Computed values

Within r2SCAN on HSE06 geometries, a Co atom occupying a Si lattice site in 3C-SiC (space group F-43m) (3C polytype, charge -1, spin 2, about D2d symmetry, nucleus: C with 4 Si at 1.88 to 1.90 Å, 4.76 Å from the atom with the most spin, mean of 4 alike) (remark: in a test radical the isotropic part was over 25% off the all-electron value) is found to have an isotropic ¹³C hyperfine coupling constant of 3.81 MHz and a dipolar ¹³C hyperfine coupling constant T (A∥ = a_iso + 2T) of 0.70 MHz.
Within DD-PBE0 on HSE06 geometries, a substitutional Au atom in cubic diamond (C) (charge -2, spin 1/2, about Cs symmetry, nucleus: C with 3 C at 1.48 to 1.49 Å and 1 Au at 1.92 Å, with the most spin) is found to have an isotropic ¹³C hyperfine coupling constant of 51.4 MHz, a dipolar ¹³C hyperfine coupling constant T (A∥ = a_iso + 2T) of 38.7 MHz and a local spin population from Voronoi analysis of 0.306 electrons.